Calculated properties

We ran HSE06 on MgGa2SiN4 (#121) and found that its computed band gap is 4.2 eV. We ran r²SCAN+rVV10 on LiCdAsO4 (Pnma) and found that its volume per atom is 12 Å³/atom. We ran the study of adsorption in the RPA (on RPBE's orbitals and structures) on a (0001) slab of Pt3GaB (#155) and found that its RPA site-preference energy of CO (top minus best other site) is -0.13 eV. When a neutral missing N atom in Ca3Al2N4 (#19) (under nitrogen-rich conditions) is calculated with r²SCAN, the energy of formation is 4.3 eV. When Ag2W2O7 (#2) is calculated with HSE06, the total magnetic moment per atom is 0.0 μ_B/atom. When Li2Ca6Tl (P-62m) is calculated with r²SCAN (remark: the magnetic order is undecided), the total magnetic moment per atom is 0.1 μ_B/atom. When Cu2HgGeTeSe3 (#8) is calculated with HSE06, the computed direct band gap is 0.45 eV and the computed Eg^SOC is 0.33 eV. When Sn8Nb7O24(AsO4) (#8) is calculated with r²SCANh, the volume per atom is 14 Å³/atom.